With MS1, we obtain for ScPb2TaO6 (Amm2) an electron effective mass of 0.36 electron masses.